{"compound": "monoclinic hafnium(IV) oxide", "system": "substitutional Lu impurity at the Hf site, charge +1, spin 1, about C1 symmetry, nucleus: Hf with 7 O at 2.05 to 2.19 Å, 3.84 Å from the atom with the most spin", "method": "DD-PBE0 on HSE06 geometries", "remark": "a lower, rearranged state exists", "N↑ − N↓ in the atom's Voronoi cell [electrons]": -0.018}
{"compound": "3C-carborundum", "system": "substitutional Zn impurity at the Si site, 3C polytype, charge -1, spin 1/2, about C3v symmetry, nucleus: Si with 4 C at 1.86 to 1.90 Å, 1.86 Å from the atom with the most spin, mean of 3 alike", "method": "r2SCAN on HSE06 geometries", "N↑ − N↓ in the atom's Voronoi cell [electrons]": 0.003}
{"compound": "hafnium zirconate", "space_group": "Pc", "system": "complex formed by a substitutional Y impurity at the Zr site and a substitutional F impurity at the O site, polar orthorhombic phase, Hf and Zr in alternate (001) planes, charge -1, spin 1/2, on the O site with 1 Hf and 2 Zr at a mean 2.11 Å, about C1 symmetry, nucleus: Zr with 6 O at 2.11 to 2.40 Å and 1 F at 2.19 Å, with the most spin", "method": "PBEsol on HSE06 geometries", "remark": "this charge is never the stable one", "N↑ − N↓ in the atom's Voronoi cell [electrons]": 0.354}
{"compound": "α-Al2O3", "space_group": "R-3c", "system": "Pt on Al's site, charge -1, spin 1, about C3 symmetry, nucleus: Pt with 6 O at 2.09 to 2.22 Å, part of the defect and with the most spin", "method": "HSE06", "N↑ − N↓ in the atom's Voronoi cell [electrons]": 1.366, "s contribution to the site's PAW-sphere spin magnetisation [electrons]": -0.002, "integrated p spin density inside the atomic PAW sphere [electrons]": 0.005, "atomic d spin population ρd (PAW sphere) [electrons]": 1.366}
{"compound": "3C-gallium monophosphide", "system": "substitutional Au impurity at the Ga site, charge -1, spin 1/2, about Cs symmetry, nucleus: P with 3 Ga at 2.31 to 2.35 Å and 1 Au at 2.40 Å, 3.85 Å from the atom with the most spin, mean of 2 alike", "method": "DD-PBE0 on HSE06 geometries", "N↑ − N↓ in the atom's Voronoi cell [electrons]": 0.083}
{"compound": "hexagonal La2O3", "space_group": "P-3m1", "system": "F on O's site next to Zr on La's site, charge +1, spin 1/2, on the O site with 6 La at a mean 2.73 Å, about C1 symmetry, nucleus: La with 7 O at 2.34 to 2.78 Å, 6.39 Å from the atom with the most spin", "method": "r2SCAN on HSE06 geometries", "N↑ − N↓ in the atom's Voronoi cell [electrons]": 0.004}
{"compound": "2H-aluminium nitride", "system": "complex formed by a substitutional Sc impurity at the Al site and a substitutional S impurity at the N site, charge 0, spin 1/2, about Cs symmetry, nucleus: Sc with 4 N at 2.05 to 2.46 Å and 1 S at 2.39 Å, part of the defect and with the most spin", "method": "r2SCAN on HSE06 geometries", "N↑ − N↓ in the atom's Voronoi cell [electrons]": 0.510}
{"compound": "monoclinic zirconium(IV) oxide", "space_group": "P21/c", "system": "complex formed by a substitutional Hf impurity at the Zr site and a substitutional Cl impurity at the O site, charge 0, spin 1/2, on the O site with 3 Zr at a mean 2.09 Å, about C1 symmetry, nucleus: Zr with 7 O at 2.06 to 2.29 Å, 3.12 Å from the atom with the most spin", "method": "DD-PBE0 on HSE06 geometries", "N↑ − N↓ in the atom's Voronoi cell [electrons]": 0.174}